DFT results

formula; symmetry; system; method; density of states within about 0.2 eV of the Fermi energy [states/eV per atom]; mean carrier speed at the Fermi energy [10⁵ m/s]; spin polarization near E_F [%]; largest on-site spin moment [μ_B]; ħω_p (directional average) [eV]; in-plane Drude plasma frequency [eV]
NiPt₂Fe; P4/mmm; under 3 GPa pressure; PBE; 0.844; 3.450; -55.22; 3.158; 5.965; 6.099